DFT results

| Formula | Space group | Functional | Energy of mixing from ScFe and ScRu in the Pm-3m structure [meV/atom] | Poisson's ratio (Hill average) | Longitudinal speed of sound in a polycrystal [km/s] | Transverse speed of sound in a polycrystal [km/s] | Elastic Debye temperature [K] |
|---|---|---|---|---|---|---|---|
| Sc4FeRu3 | #229 | PBEsol | -2.402 | 0.333 | 5.412 | 2.708 | 360.8 |